Simulation summary

Q: What does r2SCAN+SOC give for the (101̄0) surface of Sc₄Pd₂AuGa [R3̄m, rhombohedral] (6.7 Å film)?
A: The mean density of states in a window of roughly ±0.2 eV centred on EF is 0.621 states/eV per atom.

Task: estimate the DFT-LDA result for the (110) surface of Ir4PtAl5 [P4/mmm] (4.1 Å film).
Answer: mean density of states in a window of roughly ±0.2 eV centred on EF 0.603 states/eV per atom

Q: What does HSE06 hybrid DFT give for the (100) surface of Ba₈Ca [I4/mmm, tetragonal] (12.8 Å film) (remark: doubtful: the cells may differ in a second way, such as a distortion that only some of them made, so their differences needn't come from the stated change)?
A: The mean density of states in a window of roughly ±0.2 eV centred on EF is 1.346 states/eV per atom.

Q: What does HSE06 hybrid DFT give for the (110) surface of NbRu₂RhAl₂ [P4mm, tetragonal] (4.3 Å film)?
A: The mean density of states in a window of roughly ±0.2 eV centred on EF is 0.504 states/eV per atom.

Q: What does HSE06 hybrid DFT give for Ir₂Pt [I4/mmm, tetragonal]?
A: The mean density of states in a window of roughly ±0.2 eV centred on EF is 0.908 states/eV per atom and the avg. Fermi velocity vF is 5.995 10⁵ m/s.

Q: What does r2SCAN meta-GGA give for the (110) surface of V₄CrMn [P4/mmm, tetragonal] (6.1 Å film)?
A: The mean density of states in a window of roughly ±0.2 eV centred on EF is 1.329 states/eV per atom.

Q: What does r2SCAN+SOC give for the (001) surface of HfTaGe [P4/nmm] (14.8 Å film)?
A: The mean density of states in a window of roughly ±0.2 eV centred on EF is 0.873 states/eV per atom.

Q: What does rMS-RPBEl give for the (110) surface of YAu₄ [C2/m, monoclinic] (10.6 Å film)?
A: The mean density of states in a window of roughly ±0.2 eV centred on EF is 0.369 states/eV per atom.

Q: What does DFT (PBEsol) give for the (110) surface of Zr₂NbAg [P4/mmm, tetragonal] (4.8 Å film)?
A: The mean density of states in a window of roughly ±0.2 eV centred on EF is 1.154 states/eV per atom.

Task: estimate the HISS result for IrRhCoNi [R3m, rhombohedral].
Answer: mean density of states in a window of roughly ±0.2 eV centred on EF 0.391 states/eV per atom, near-EF spin polarization -22.37 % and maximum atom-resolved spin moment 2.294 Bohr magnetons

Task: estimate the HSE06 hybrid DFT result for La₂NiGaSi₂ [Imm2, orthorhombic].
Answer: mean density of states in a window of roughly ±0.2 eV centred on EF 0.367 states/eV per atom

Q: What does r2SCAN meta-GGA give for the (100) surface of C49 ZrSi₂ (5.5 Å film)?
A: The mean density of states in a window of roughly ±0.2 eV centred on EF is 0.740 states/eV per atom.